FePd$_4$Ni$_3$ (space group C2/m, monoclinic), neutral iron-on-nickel antisite defect (next to 4 Ni and 8 Pd), simulation box of 32 atoms
functional: DFT-PBEsol
density of states within about 0.4 eV of the Fermi energy: 1.202 states/eV per atom
degree of spin polarisation around E$_F$: -46.25 %
net spin magnetization integrated over the cell: 27.27 μ_B
largest local magnetic moment (spin contribution): 3.133 μ_B

LaFeAl$_{11}$ (space group P$\bar{1}$, triclinic), neutral lanthanum-on-aluminum antisite defect (next to 8 Al and 1 Fe), simulation box of 26 atoms
functional: DFT-HSE06
density of states within about 0.4 eV of the Fermi energy: 0.381 states/eV per atom

W$_7$MoN$_8$ (space group P2, monoclinic), neutral nitrogen vacancy defect (site 3 of 3), simulation box of 32 atoms
functional: r²SCAN+SOC
density of states within about 0.4 eV of the Fermi energy: 0.448 states/eV per atom

Y$_2$Pd$_5$Cu$_5$ (space group Pmmm, orthorhombic)
functional: HISS
density of states within about 0.4 eV of the Fermi energy: 0.241 states/eV per atom

Ti3Zn2N (space group P4132), neutral Ti vacancy, 24-atom cell
functional: MS0
density of states within about 0.4 eV of the Fermi energy: 0.792 states/eV per atom

Al$_2$AsSb (space group C2/m, monoclinic), selenium at the antimony position, substitution level 1/18
functional: DFT-r2SCAN
density of states within about 0.4 eV of the Fermi energy: 0.320 states/eV per atom

Sc3CoIn2 (space group P4/mmm)
functional: DFT-r2SCAN
density of states within about 0.4 eV of the Fermi energy: 0.395 states/eV per atom
degree of spin polarisation around E$_F$: 2.32 %
largest local magnetic moment (spin contribution): 1.588 μ_B

HfFeAl$_5$ (space group P4/mmm, tetragonal)
functional: DFT-r2SCAN
density of states within about 0.4 eV of the Fermi energy: 0.376 states/eV per atom

Sc$_3$O (space group P6$_3$/mcm, hexagonal), neutral oxygen vacancy defect, simulation box of 24 atoms
functional: DFT-HSE06
density of states within about 0.4 eV of the Fermi energy: 0.815 states/eV per atom

Nb$_3$S$_4$ (space group P6$_3$/m, hexagonal), nitrogen at the sulfur position (6-fold site), substitution level 1/16
functional: BEEF-vdW
density of states within about 0.4 eV of the Fermi energy: 0.430 states/eV per atom

Sc$_2$FePt (space group Fm$\bar{3}$m, cubic), aluminum at the iron position, substitution level 1/8
functional: DFT-r2SCAN
density of states within about 0.4 eV of the Fermi energy: 0.893 states/eV per atom
degree of spin polarisation around E$_F$: -44.44 %
largest local magnetic moment (spin contribution): 1.686 μ_B

Zr$_3$Ti$_4$N$_7$ (space group R$\bar{3}$m, rhombohedral), carbon at the nitrogen position (site 4 of 4), 14.3% C-doped
functional: optB88-vdW
density of states within about 0.4 eV of the Fermi energy: 0.378 states/eV per atom

Pd$_2$AuZn (space group P4/mmm, tetragonal)
functional: HISS
density of states within about 0.4 eV of the Fermi energy: 0.183 states/eV per atom

Ba$_4$GeP (space group Fddd, orthorhombic), silicon at the germanium position, substitution level 1/4
functional: DFT-HSE06
density of states within about 0.4 eV of the Fermi energy: 0.453 states/eV per atom

Ta2Nb10Sn3As (space group Pmmm), Sb substituting for Sn (next to 12 Nb), 1 in 6
functional: r²SCAN+SOC
density of states within about 0.4 eV of the Fermi energy: 0.890 states/eV per atom

BaPtGaSnGe (space group Aem2, orthorhombic)
functional: DFT-PBEsol
density of states within about 0.4 eV of the Fermi energy: 0.353 states/eV per atom
VRH shear modulus G: 38.88 GPa
isotropic Young's modulus in the Voigt–Reuss–Hill (VRH) scheme: 99.44 GPa
Poisson's ratio (Hill): 0.279
isotropic aggregate V$_P$: 3.836 km s⁻¹
polycrystalline transverse sound velocity: 2.124 km s⁻¹